DFT results

| formula | functional | remark | energy of reaction with all species adsorbed separately [eV] |
|---|---|---|---|
| the reaction HCN* → CH* + N* on Mo/Si-terminated tetragonal MoSi2(110) | rev-vdW-DF2 | not checked against measurements | -1.21 |